Calculated properties

crystal	space group	method	lattice thermal conductivity along the most conductive direction at 300 K (BTE, r2SCAN) [W/m·K]
CdAl4Sb4S	R3m	r2SCAN	15.04